DFT results

- AgCuGa₂O₄ (silver copper gallium oxide) (#187): PBEsol electron effective mass 0.42 electron masses
- ordered Sr₀.₅Ca₀.₅PdO₃ (#38): PBEsol electron effective mass 1.09 electron masses
- Cs₂PdBr₃Cl (#38): r2SCAN (remark: doubtful) electron effective mass 1.22 electron masses
- Mg2HgZn3S6 (P3m1): TASK electron effective mass 0.34 electron masses
- RbKAuAs (rubidium potassium gold arsenide) (#11): HSE06 electron effective mass 0.34 electron masses
- K₂NaTaO₈ (potassium sodium tantalum oxide) (#121): PBEsol electron effective mass 1.40 electron masses
- CsSrH2F (P4/mmm): optB88-vdW electron effective mass 0.46 electron masses
- Mg3BeH4F4 (C2): PBEsol (remark: doubtful) electron effective mass 0.95 electron masses
- SrAl2C2 (P-3m1): TASK electron effective mass 0.35 electron masses
- ordered Cd₀.₅Mg₀.₂₅Zn₀.₂₅S₀.₅Se₀.₅ (#6): LDA electron effective mass 0.12 electron masses
- AuCuIn₂O₄ (gold copper indium oxide) (#187): TASK electron effective mass 0.46 electron masses
- ordered BeSe₀.₅S₀.₅ (#65): TM electron effective mass 0.45 electron masses